Computed values

Task: estimate the DFT (r2SCAN) result for Al$_{4}$IrSrSi$_{2}$ (space group P4/mmm).
Answer: imaginary part of the interband dielectric function at 0.5 eV 39, imaginary part of the interband dielectric function at 0.75 eV 27, imaginary part of the interband dielectric function at 1 eV 20, imaginary part of the interband dielectric function at 1.25 eV 23, imaginary part of the interband dielectric function at 1.5 eV 20 and imaginary part of the interband dielectric function at 2 eV 18

Task: estimate the DFT (r2SCAN) result for GaZn$_{4}$Au$_{3}$Y$_{2}$ (space group P$\bar{4}$m2).
Answer: formation energy from the elements -0.55 eV per atom